## SrLa₃Ge₈ in P4̄m2
DFT-r2SCAN results
interband ε2 (0.5 eV): 42
interband ε2 (0.75 eV): 62
interband ε2 (1 eV): 45
interband ε2 (1.25 eV): 36
interband ε2 (1.5 eV): 26
interband ε2 (2 eV): 16

## Hf₆CoAl₂ in P6̄2m
DFT-r2SCAN results
interband ε2 (3 eV): 15
interband ε2 (5 eV): 9.0

## K₃Zn₄F₁₂ in Im3̄m
DFT-r2SCAN results
interband ε2 (3 eV): 0.00
interband ε2 (5 eV): 0.00

## Ca₂ZnGa in Fm3̄m
DFT-r2SCAN results
interband ε2 (0.5 eV): 56
interband ε2 (0.75 eV): 20
interband ε2 (1 eV): 10
interband ε2 (1.25 eV): 10
interband ε2 (1.5 eV): 12
interband ε2 (2 eV): 12

## Zr₅S₂ in C2/c
DFT-r2SCAN results
interband ε2 (0.5 eV): 73
interband ε2 (0.75 eV): 48
interband ε2 (1 eV): 38
interband ε2 (1.25 eV): 34
interband ε2 (1.5 eV): 30
interband ε2 (2 eV): 25

## NiIrGa₂ in P4/mmm
DFT-r2SCAN results
interband ε2 (3 eV): 12
interband ε2 (5 eV): 8.0

## Ca₃Au₉Zn₂ in Immm
DFT-r2SCAN results
interband ε2 (0.5 eV): 45
interband ε2 (0.75 eV): 42
interband ε2 (1 eV): 42
interband ε2 (1.25 eV): 33
interband ε2 (1.5 eV): 22
interband ε2 (2 eV): 13

## ZrCrCo₄ in F4̄3m
DFT-r2SCAN results
interband ε2 (0.5 eV): 61
interband ε2 (0.75 eV): 41
interband ε2 (1 eV): 43
interband ε2 (1.25 eV): 53
interband ε2 (1.5 eV): 33
interband ε2 (2 eV): 28